DFT (LDA) run on Zr₂TiCo₆Sn₃ [Immm] (remark: doubtful: it includes the strain energy of another functional's geometry) finished: energy of formation = -0.37 eV per atom
DFT (r2SCAN) run on In₂GaBi₃ [I4̄m2] finished: energy of formation = -0.05 eV per atom